Relaxed structures from a DFT study of the etch step CH3Cl(g) → CH3 (on 1 O) + Cl (on 1 Al) (CH3Cl breaking its C-Cl bond) on bare α-Al2O3(1-102)

They can include metastable forms, forms that only their symmetry keeps from distorting, and reference structures, such as a clean host or a free molecule. Many lattices were held, and may come from another functional. Learned potentials proposed many of the starting structures, and made any amorphous part.

A slab (60 Al, 1 C, 1 Cl, 3 H and 90 O atoms), relaxed in r2SCAN+rVV10 with the first 50 atoms held:
155
Lattice="10.7983 0 0 0.6738 11.2722 0 0 0 25" pbc="T T F"
O 1.942 0.214 6
O 6.597 0.615 6
O 8.556 2.468 6
O 2.412 2.869 6
O 4.371 4.723 6
O 9.026 5.123 6
O 10.985 6.977 6
O 4.841 7.378 6
O 6.8 9.231 6
O 0.657 9.632 6
Al 8.32 0.701 6.405
Al 1.066 1.7 6.405
Al 4.136 2.955 6.405
Al 7.68 3.955 6.405
Al 10.75 5.21 6.405
Al 3.495 6.209 6.405
Al 6.565 7.464 6.405
Al 10.109 8.464 6.405
Al 2.38 9.719 6.405
Al 5.924 10.718 6.405
O 10.227 0.906 6.92
O 4.373 1.151 6.92
O 6.042 3.16 6.92
O 10.987 3.405 6.92
O 1.858 5.415 6.92
O 6.802 5.66 6.92
O 8.472 7.669 6.92
O 2.617 7.914 6.92
O 4.287 9.924 6.92
O 9.231 10.169 6.92
Al 2.884 0.315 7.686
Al 6.163 1.457 7.686
Al 9.498 2.569 7.686
Al 1.979 3.712 7.686
Al 5.314 4.824 7.686
Al 8.592 5.966 7.686
Al 1.129 7.078 7.686
Al 4.408 8.221 7.686
Al 7.743 9.333 7.686
Al 11.021 10.475 7.686
O 7.975 1.323 8.135
O 1.775 1.754 8.135
O 3.791 3.577 8.135
O 8.389 4.008 8.135
O 10.404 5.831 8.135
O 4.204 6.263 8.135
O 6.22 8.086 8.135
O 10.818 8.517 8.135
O 2.035 10.34 8.135
O 6.633 10.772 8.135
O 5.486 1.725 9.411
O 10.096 2.152 9.412
O 1.302 3.978 9.413
O 5.909 4.406 9.411
O 7.915 6.233 9.412
O 1.725 6.66 9.411
O 3.731 8.488 9.412
O 8.337 8.915 9.411
O 10.345 10.743 9.411
O 4.152 11.17 9.412
Al 8.593 0.928 9.803
Al 1.109 2.051 9.806
Al 4.407 3.181 9.804
Al 7.719 4.305 9.804
Al 11.022 5.436 9.803
Al 3.535 6.561 9.804
Al 6.836 7.691 9.804
Al 10.148 8.817 9.803
Al 2.655 9.949 9.806
Al 5.96 11.07 9.803
O 7.095 0.096 10.493
O 1.236 0.345 10.501
O 2.911 2.349 10.499
O 7.849 2.598 10.494
O 9.524 4.604 10.495
O 3.663 4.853 10.496
O 5.338 6.859 10.496
O 10.277 7.108 10.494
O 1.155 9.115 10.494
O 6.091 9.362 10.495
Al 3.039 0.643 11.204
Al 6.35 1.765 11.184
Al 9.658 2.895 11.186
Al 2.164 4.02 11.188
Al 5.467 5.15 11.186
Al 8.778 6.277 11.183
Al 1.285 7.406 11.183
Al 4.592 8.533 11.187
Al 7.895 9.661 11.184
Al 11.21 10.784 11.187
O 4.851 0.544 11.579
O 9.458 0.97 11.577
O 0.67 2.794 11.584
O 5.274 3.225 11.578
O 7.277 5.053 11.579
O 1.087 5.48 11.577
O 3.093 7.307 11.578
O 7.7 7.734 11.577
O 9.706 9.561 11.577
O 3.517 9.99 11.582
O 6.973 1.372 12.85
O 2.386 0.933 12.885
O 8.981 3.195 12.853
O 2.787 3.629 12.855
O 4.793 5.447 12.857
O 9.394 5.881 12.853
O 0.612 7.701 12.852
O 5.211 8.131 12.856
O 7.222 9.959 12.853
O 1.026 10.388 12.854
Al 5.43 0.126 13.308
Al 8.783 1.239 13.301
Al 1.279 2.364 13.313
Al 4.592 3.486 13.3
Al 7.876 4.637 13.302
Al 0.408 5.75 13.3
Al 3.688 6.895 13.304
Al 7.023 8.003 13.302
Al 10.304 9.142 13.299
Al 2.846 10.278 13.316
O 10.567 1.546 14.069
O 4.726 1.794 14.07
O 6.382 3.805 14.07
O 0.53 4.05 14.061
O 2.2 6.057 14.068
O 7.147 6.299 14.068
O 8.811 8.309 14.062
O 2.959 8.554 14.071
O 4.627 10.551 14.073
O 9.574 10.808 14.066
Al 6.625 1.996 14.56
Al 9.698 3.252 14.573
Al 2.428 4.256 14.571
Al 5.509 5.508 14.572
Al 9.051 6.506 14.577
Al 1.323 7.762 14.577
Al 4.867 8.76 14.582
Al 7.937 10.013 14.572
Al 0.672 11.008 14.577
Al 3.094 0.985 14.697
O 6.395 0.229 14.986
O 8.344 2.086 14.99
O 2.192 2.499 14.987
O 4.158 4.336 15.002
O 8.817 4.737 14.987
O 10.774 6.591 14.987
O 4.632 6.99 14.991
O 6.592 8.843 14.99
O 11.234 9.24 14.986
O 2.384 11.089 14.998
H 4.691 2.872 16.595
Cl 3.805 0.727 17.037
H 5.957 1.676 17.165
C 4.954 2.082 17.306
H 4.813 2.416 18.331

A slab (60 Al, 1 C, 1 Cl, 3 H and 90 O atoms), relaxed in r2SCAN+rVV10 with the first 50 atoms held:
155
Lattice="10.7983 0 0 0.6738 11.2722 0 0 0 25" pbc="T T F"
O 1.942 0.214 6
O 6.597 0.615 6
O 8.556 2.468 6
O 2.412 2.869 6
O 4.371 4.723 6
O 9.026 5.123 6
O 10.985 6.977 6
O 4.841 7.378 6
O 6.8 9.231 6
O 0.657 9.632 6
Al 8.32 0.701 6.405
Al 1.066 1.7 6.405
Al 4.136 2.955 6.405
Al 7.68 3.955 6.405
Al 10.75 5.21 6.405
Al 3.495 6.209 6.405
Al 6.565 7.464 6.405
Al 10.109 8.464 6.405
Al 2.38 9.719 6.405
Al 5.924 10.718 6.405
O 10.227 0.906 6.92
O 4.373 1.151 6.92
O 6.042 3.16 6.92
O 10.987 3.405 6.92
O 1.858 5.415 6.92
O 6.802 5.66 6.92
O 8.472 7.669 6.92
O 2.617 7.914 6.92
O 4.287 9.924 6.92
O 9.231 10.169 6.92
Al 2.884 0.315 7.686
Al 6.163 1.457 7.686
Al 9.498 2.569 7.686
Al 1.979 3.712 7.686
Al 5.314 4.824 7.686
Al 8.592 5.966 7.686
Al 1.129 7.078 7.686
Al 4.408 8.221 7.686
Al 7.743 9.333 7.686
Al 11.021 10.475 7.686
O 7.975 1.323 8.135
O 1.775 1.754 8.135
O 3.791 3.577 8.135
O 8.389 4.008 8.135
O 10.404 5.831 8.135
O 4.204 6.263 8.135
O 6.22 8.086 8.135
O 10.818 8.517 8.135
O 2.035 10.34 8.135
O 6.633 10.772 8.135
O 5.486 1.723 9.408
O 10.098 2.155 9.414
O 1.304 3.977 9.416
O 5.907 4.407 9.41
O 7.912 6.232 9.414
O 1.725 6.659 9.412
O 3.73 8.485 9.413
O 8.337 8.916 9.409
O 10.345 10.745 9.41
O 4.152 11.171 9.411
Al 8.598 0.93 9.803
Al 1.112 2.049 9.807
Al 4.408 3.177 9.796
Al 7.717 4.302 9.803
Al 11.023 5.435 9.804
Al 3.534 6.563 9.804
Al 6.832 7.694 9.805
Al 10.148 8.821 9.802
Al 2.655 9.951 9.809
Al 5.956 11.069 9.803
O 7.096 0.097 10.491
O 1.232 0.345 10.492
O 2.916 2.353 10.504
O 7.85 2.599 10.491
O 9.522 4.605 10.498
O 3.665 4.852 10.505
O 5.335 6.856 10.507
O 10.278 7.109 10.493
O 1.154 9.115 10.492
O 6.087 9.361 10.494
Al 3.037 0.639 11.21
Al 6.36 1.75 11.179
Al 9.664 2.895 11.191
Al 2.162 4.013 11.198
Al 5.458 5.151 11.185
Al 8.776 6.282 11.177
Al 1.286 7.412 11.18
Al 4.586 8.539 11.195
Al 7.895 9.665 11.181
Al 11.212 10.788 11.191
O 4.853 0.549 11.581
O 9.455 0.976 11.58
O 0.681 2.793 11.597
O 5.285 3.221 11.557
O 7.263 5.051 11.586
O 1.09 5.478 11.578
O 3.091 7.304 11.582
O 7.697 7.736 11.569
O 9.704 9.562 11.571
O 3.514 9.989 11.581
O 9.391 5.887 12.844
O 7.214 9.959 12.844
O 2.384 0.922 12.866
O 6.961 1.403 12.854
O 8.974 3.203 12.851
O 2.819 3.639 12.877
O 4.752 5.404 12.899
O 0.616 7.7 12.85
O 5.201 8.115 12.862
O 1.018 10.39 12.856
Al 4.612 3.425 13.232
Al 5.402 0.13 13.328
Al 8.762 1.247 13.305
Al 1.296 2.289 13.329
Al 7.883 4.637 13.298
Al 0.395 5.77 13.285
Al 3.673 6.92 13.313
Al 7.023 8.032 13.288
Al 10.307 9.151 13.292
Al 2.86 10.336 13.34
O 0.516 4.061 14.048
O 7.161 6.318 14.036
O 8.816 8.313 14.049
O 10.551 1.555 14.078
O 4.726 1.826 14.097
O 6.33 3.841 14.11
O 2.203 6.05 14.071
O 2.956 8.557 14.087
O 4.622 10.542 14.079
O 9.566 10.816 14.061
Al 2.325 4.255 14.534
Al 5.571 5.567 14.52
Al 6.601 1.977 14.601
Al 9.691 3.252 14.574
Al 9.054 6.52 14.569
Al 1.317 7.778 14.584
Al 4.866 8.777 14.606
Al 7.937 10.013 14.573
Al 11.449 11.008 14.584
O 6.397 0.217 14.956
Al 3.123 0.96 14.992
O 8.325 2.105 14.986
O 2.187 2.518 14.997
O 8.806 4.748 14.974
O 10.776 6.591 14.98
O 4.641 6.984 15
O 6.601 8.83 14.978
O 11.214 9.241 14.983
O 2.351 11.108 14.989
O 4.092 4.416 15.165
C 4.346 4.023 16.536
H 5.329 3.543 16.613
H 3.603 3.3 16.871
Cl 3.93 0.68 16.993
H 4.332 4.923 17.159

A slab (60 Al, 1 C, 1 Cl, 3 H and 90 O atoms), relaxed in r2SCAN+rVV10 with the first 50 atoms held:
155
Lattice="10.7983 0 0 0.6738 11.2722 0 0 0 25" pbc="T T F"
O 1.942 0.214 6
O 6.597 0.615 6
O 8.556 2.468 6
O 2.412 2.869 6
O 4.371 4.723 6
O 9.026 5.123 6
O 10.985 6.977 6
O 4.841 7.378 6
O 6.8 9.231 6
O 0.657 9.632 6
Al 8.32 0.701 6.405
Al 1.066 1.7 6.405
Al 4.136 2.955 6.405
Al 7.68 3.955 6.405
Al 10.75 5.21 6.405
Al 3.495 6.209 6.405
Al 6.565 7.464 6.405
Al 10.109 8.464 6.405
Al 2.38 9.719 6.405
Al 5.924 10.718 6.405
O 10.227 0.906 6.92
O 4.373 1.151 6.92
O 6.042 3.16 6.92
O 10.987 3.405 6.92
O 1.858 5.415 6.92
O 6.802 5.66 6.92
O 8.472 7.669 6.92
O 2.617 7.914 6.92
O 4.287 9.924 6.92
O 9.231 10.169 6.92
Al 2.884 0.315 7.686
Al 6.163 1.457 7.686
Al 9.498 2.569 7.686
Al 1.979 3.712 7.686
Al 5.314 4.824 7.686
Al 8.592 5.966 7.686
Al 1.129 7.078 7.686
Al 4.408 8.221 7.686
Al 7.743 9.333 7.686
Al 11.021 10.475 7.686
O 7.975 1.323 8.135
O 1.775 1.754 8.135
O 3.791 3.577 8.135
O 8.389 4.008 8.135
O 10.404 5.831 8.135
O 4.204 6.263 8.135
O 6.22 8.086 8.135
O 10.818 8.517 8.135
O 2.035 10.34 8.135
O 6.633 10.772 8.135
O 5.486 1.724 9.412
O 10.095 2.151 9.412
O 1.303 3.978 9.412
O 5.909 4.406 9.411
O 7.915 6.233 9.411
O 1.725 6.661 9.411
O 3.731 8.489 9.413
O 8.338 8.915 9.411
O 10.345 10.743 9.412
O 4.152 11.169 9.413
Al 8.593 0.928 9.804
Al 1.108 2.051 9.805
Al 4.408 3.181 9.804
Al 7.719 4.305 9.804
Al 11.023 5.436 9.803
Al 3.535 6.561 9.803
Al 6.836 7.691 9.803
Al 10.149 8.817 9.803
Al 2.655 9.949 9.806
Al 5.96 11.072 9.803
O 7.095 0.096 10.494
O 1.237 0.345 10.502
O 2.911 2.348 10.499
O 7.849 2.598 10.496
O 9.524 4.604 10.495
O 3.663 4.853 10.495
O 5.338 6.859 10.495
O 10.277 7.108 10.494
O 1.155 9.115 10.495
O 6.092 9.362 10.494
Al 3.039 0.643 11.203
Al 6.35 1.765 11.188
Al 9.657 2.895 11.186
Al 2.164 4.02 11.187
Al 5.468 5.149 11.186
Al 8.779 6.275 11.183
Al 1.285 7.406 11.182
Al 4.592 8.533 11.185
Al 7.895 9.661 11.183
Al 11.209 10.786 11.188
O 4.85 0.542 11.578
O 9.456 0.97 11.579
O 0.669 2.793 11.582
O 5.274 3.225 11.578
O 7.278 5.053 11.579
O 1.087 5.48 11.577
O 3.094 7.308 11.578
O 7.701 7.733 11.576
O 9.706 9.561 11.578
O 3.518 9.99 11.585
O 2.385 0.932 12.886
O 6.969 1.368 12.857
O 8.981 3.195 12.853
O 2.785 3.628 12.853
O 4.797 5.449 12.855
O 9.394 5.882 12.853
O 0.613 7.702 12.851
O 5.215 8.129 12.852
O 7.22 9.957 12.853
O 1.027 10.389 12.855
Al 5.431 0.131 13.308
Al 8.779 1.243 13.303
Al 1.276 2.368 13.312
Al 4.592 3.485 13.303
Al 7.874 4.634 13.303
Al 0.407 5.748 13.3
Al 3.687 6.887 13.301
Al 7.027 7.998 13.299
Al 10.307 9.143 13.298
Al 2.848 10.281 13.318
O 10.566 1.546 14.069
O 4.726 1.791 14.059
O 6.384 3.804 14.071
O 0.527 4.051 14.06
O 2.199 6.058 14.068
O 7.146 6.3 14.07
O 8.813 8.31 14.063
O 2.963 8.556 14.072
O 4.631 10.553 14.085
O 9.575 10.808 14.065
Al 6.617 1.994 14.58
Al 9.697 3.25 14.576
Al 2.431 4.255 14.573
Al 5.507 5.5 14.577
Al 9.051 6.503 14.578
Al 1.323 7.76 14.573
Al 4.867 8.753 14.565
Al 7.944 10.012 14.562
Al 0.674 11.012 14.577
Al 3.095 0.997 14.695
O 6.391 0.219 14.995
O 8.343 2.083 14.989
O 2.183 2.5 14.985
O 4.157 4.335 14.99
O 8.817 4.737 14.988
O 10.774 6.593 14.987
O 4.633 6.99 14.991
O 6.593 8.844 14.993
O 11.239 9.242 14.988
O 2.388 11.09 15.003
H 5.707 10.203 16.761
Cl 3.864 0.955 17.037
H 3.912 9.97 16.986
C 4.817 10.479 17.325
H 4.956 10.348 18.395

A slab (60 Al, 1 C, 1 Cl, 3 H and 90 O atoms), relaxed in r2SCAN+rVV10 with the first 50 atoms held:
155
Lattice="10.7983 0 0 0.6738 11.2722 0 0 0 25" pbc="T T F"
O 1.942 0.214 6
O 6.597 0.615 6
O 8.556 2.468 6
O 2.412 2.869 6
O 4.371 4.723 6
O 9.026 5.123 6
O 10.985 6.977 6
O 4.841 7.378 6
O 6.8 9.231 6
O 0.657 9.632 6
Al 8.32 0.701 6.405
Al 1.066 1.7 6.405
Al 4.136 2.955 6.405
Al 7.68 3.955 6.405
Al 10.75 5.21 6.405
Al 3.495 6.209 6.405
Al 6.565 7.464 6.405
Al 10.109 8.464 6.405
Al 2.38 9.719 6.405
Al 5.924 10.718 6.405
O 10.227 0.906 6.92
O 4.373 1.151 6.92
O 6.042 3.16 6.92
O 10.987 3.405 6.92
O 1.858 5.415 6.92
O 6.802 5.66 6.92
O 8.472 7.669 6.92
O 2.617 7.914 6.92
O 4.287 9.924 6.92
O 9.231 10.169 6.92
Al 2.884 0.315 7.686
Al 6.163 1.457 7.686
Al 9.498 2.569 7.686
Al 1.979 3.712 7.686
Al 5.314 4.824 7.686
Al 8.592 5.966 7.686
Al 1.129 7.078 7.686
Al 4.408 8.221 7.686
Al 7.743 9.333 7.686
Al 11.021 10.475 7.686
O 7.975 1.323 8.135
O 1.775 1.754 8.135
O 3.791 3.577 8.135
O 8.389 4.008 8.135
O 10.404 5.831 8.135
O 4.204 6.263 8.135
O 6.22 8.086 8.135
O 10.818 8.517 8.135
O 2.035 10.34 8.135
O 6.633 10.772 8.135
O 5.487 1.726 9.41
O 10.095 2.152 9.412
O 1.302 3.978 9.413
O 5.909 4.407 9.411
O 7.916 6.234 9.412
O 1.724 6.66 9.412
O 3.731 8.488 9.412
O 8.338 8.915 9.411
O 10.345 10.743 9.412
O 4.152 11.17 9.411
Al 8.593 0.928 9.804
Al 1.108 2.051 9.805
Al 4.408 3.181 9.804
Al 7.72 4.306 9.804
Al 11.023 5.436 9.803
Al 3.535 6.561 9.804
Al 6.836 7.691 9.804
Al 10.148 8.816 9.803
Al 2.655 9.948 9.805
Al 5.96 11.071 9.803
O 7.095 0.096 10.493
O 1.236 0.346 10.501
O 2.911 2.349 10.499
O 7.85 2.599 10.495
O 9.525 4.605 10.496
O 3.662 4.853 10.496
O 5.338 6.859 10.495
O 10.277 7.108 10.495
O 1.154 9.114 10.495
O 6.092 9.362 10.495
Al 3.038 0.642 11.201
Al 6.351 1.766 11.184
Al 9.658 2.895 11.186
Al 2.164 4.019 11.189
Al 5.468 5.15 11.185
Al 8.779 6.277 11.184
Al 1.284 7.406 11.185
Al 4.593 8.533 11.187
Al 7.896 9.661 11.185
Al 11.209 10.784 11.187
O 4.851 0.543 11.573
O 9.457 0.97 11.579
O 0.669 2.793 11.585
O 5.275 3.226 11.575
O 7.278 5.054 11.578
O 1.088 5.479 11.579
O 3.093 7.308 11.579
O 7.701 7.734 11.578
O 9.706 9.561 11.578
O 3.515 9.989 11.58
O 2.384 0.933 12.883
O 6.972 1.37 12.852
O 8.982 3.196 12.853
O 2.784 3.622 12.857
O 4.796 5.448 12.855
O 9.396 5.881 12.855
O 0.612 7.703 12.854
O 5.212 8.13 12.854
O 7.224 9.959 12.854
O 1.026 10.388 12.855
Al 5.434 0.129 13.299
Al 8.779 1.24 13.302
Al 1.278 2.364 13.316
Al 4.595 3.488 13.3
Al 7.874 4.637 13.302
Al 0.41 5.747 13.304
Al 3.69 6.892 13.303
Al 7.023 8.002 13.303
Al 10.301 9.141 13.301
Al 2.847 10.277 13.315
O 4.728 1.793 14.048
O 10.568 1.546 14.072
O 6.385 3.805 14.068
O 0.533 4.046 14.07
O 2.2 6.056 14.068
O 7.147 6.299 14.071
O 8.811 8.309 14.068
O 2.96 8.556 14.073
O 4.629 10.551 14.06
O 9.572 10.809 14.07
Al 6.618 1.999 14.571
Al 9.695 3.251 14.572
Al 2.437 4.253 14.573
Al 5.507 5.503 14.577
Al 9.051 6.505 14.579
Al 1.324 7.762 14.575
Al 4.866 8.759 14.578
Al 7.934 10.015 14.576
Al 0.674 11.01 14.571
Al 3.113 0.983 14.679
O 6.382 0.229 14.992
O 8.343 2.084 14.987
O 2.195 2.49 15.001
O 4.16 4.334 14.991
O 8.818 4.737 14.99
O 10.775 6.592 14.99
O 4.632 6.99 14.99
O 6.59 8.845 14.991
O 11.238 9.243 14.989
O 2.386 11.097 15.002
Cl 4.047 0.683 16.943
H 2.088 1.915 17.356
H 1.892 0.179 17.762
C 2.534 1.052 17.846
H 2.822 1.255 18.873

A slab (60 Al, 1 C, 1 Cl, 3 H and 90 O atoms), relaxed in r2SCAN+rVV10 with the first 50 atoms held:
155
Lattice="10.7983 0 0 0.6738 11.2722 0 0 0 25" pbc="T T F"
O 1.942 0.214 6
O 6.597 0.615 6
O 8.556 2.468 6
O 2.412 2.869 6
O 4.371 4.723 6
O 9.026 5.123 6
O 10.985 6.977 6
O 4.841 7.378 6
O 6.8 9.231 6
O 0.657 9.632 6
Al 8.32 0.701 6.405
Al 1.066 1.7 6.405
Al 4.136 2.955 6.405
Al 7.68 3.955 6.405
Al 10.75 5.21 6.405
Al 3.495 6.209 6.405
Al 6.565 7.464 6.405
Al 10.109 8.464 6.405
Al 2.38 9.719 6.405
Al 5.924 10.718 6.405
O 10.227 0.906 6.92
O 4.373 1.151 6.92
O 6.042 3.16 6.92
O 10.987 3.405 6.92
O 1.858 5.415 6.92
O 6.802 5.66 6.92
O 8.472 7.669 6.92
O 2.617 7.914 6.92
O 4.287 9.924 6.92
O 9.231 10.169 6.92
Al 2.884 0.315 7.686
Al 6.163 1.457 7.686
Al 9.498 2.569 7.686
Al 1.979 3.712 7.686
Al 5.314 4.824 7.686
Al 8.592 5.966 7.686
Al 1.129 7.078 7.686
Al 4.408 8.221 7.686
Al 7.743 9.333 7.686
Al 11.021 10.475 7.686
O 7.975 1.323 8.135
O 1.775 1.754 8.135
O 3.791 3.577 8.135
O 8.389 4.008 8.135
O 10.404 5.831 8.135
O 4.204 6.263 8.135
O 6.22 8.086 8.135
O 10.818 8.517 8.135
O 2.035 10.34 8.135
O 6.633 10.772 8.135
O 5.486 1.724 9.412
O 10.096 2.152 9.412
O 1.303 3.978 9.413
O 5.909 4.405 9.411
O 7.915 6.233 9.412
O 1.725 6.66 9.411
O 3.731 8.489 9.412
O 8.337 8.915 9.411
O 10.345 10.743 9.411
O 4.152 11.17 9.413
Al 8.593 0.928 9.803
Al 1.109 2.05 9.806
Al 4.407 3.181 9.804
Al 7.719 4.305 9.804
Al 11.023 5.436 9.803
Al 3.535 6.561 9.804
Al 6.836 7.691 9.803
Al 10.148 8.817 9.803
Al 2.655 9.949 9.806
Al 5.96 11.071 9.803
O 7.095 0.096 10.493
O 1.237 0.345 10.502
O 2.912 2.348 10.499
O 7.849 2.598 10.494
O 9.525 4.604 10.495
O 3.663 4.852 10.496
O 5.338 6.858 10.496
O 10.277 7.108 10.493
O 1.155 9.114 10.493
O 6.091 9.362 10.495
Al 3.039 0.643 11.205
Al 6.351 1.765 11.185
Al 9.658 2.895 11.186
Al 2.164 4.019 11.188
Al 5.467 5.149 11.185
Al 8.778 6.276 11.183
Al 1.285 7.406 11.182
Al 4.592 8.533 11.187
Al 7.895 9.661 11.184
Al 11.209 10.785 11.186
O 4.851 0.544 11.581
O 9.457 0.971 11.577
O 0.67 2.793 11.584
O 5.274 3.225 11.578
O 7.277 5.052 11.579
O 1.088 5.478 11.577
O 3.093 7.307 11.577
O 7.7 7.733 11.576
O 9.706 9.56 11.576
O 3.517 9.99 11.584
O 6.973 1.375 12.85
O 2.389 0.934 12.886
O 8.982 3.197 12.852
O 2.788 3.624 12.855
O 4.793 5.446 12.857
O 9.394 5.882 12.852
O 0.612 7.701 12.851
O 5.211 8.13 12.855
O 7.222 9.957 12.852
O 1.025 10.387 12.852
Al 5.433 0.127 13.311
Al 8.781 1.241 13.301
Al 1.279 2.361 13.314
Al 4.595 3.483 13.301
Al 7.875 4.636 13.302
Al 0.408 5.75 13.298
Al 3.688 6.894 13.302
Al 7.024 8.003 13.301
Al 10.304 9.142 13.297
Al 2.844 10.279 13.319
O 10.568 1.547 14.069
O 4.727 1.796 14.073
O 6.382 3.806 14.074
O 0.532 4.049 14.062
O 2.2 6.057 14.065
O 7.147 6.299 14.067
O 8.813 8.308 14.063
O 2.96 8.553 14.071
O 4.629 10.552 14.085
O 9.575 10.808 14.064
Al 6.625 1.992 14.569
Al 9.698 3.251 14.572
Al 2.426 4.258 14.563
Al 5.51 5.507 14.57
Al 9.052 6.505 14.577
Al 1.323 7.762 14.575
Al 4.868 8.756 14.58
Al 7.939 10.011 14.572
Al 0.669 11.008 14.574
Al 3.095 0.982 14.703
O 6.4 0.226 14.978
O 8.346 2.086 14.988
O 2.194 2.499 14.998
O 4.155 4.339 15
O 8.818 4.737 14.988
O 10.775 6.59 14.987
O 4.632 6.989 14.991
O 6.593 8.841 14.989
O 11.233 9.24 14.984
O 2.38 11.089 14.991
H 4.211 3.052 16.737
Cl 3.893 0.72 17.027
C 4.023 2.42 17.607
H 3.073 2.673 18.071
H 4.837 2.439 18.327
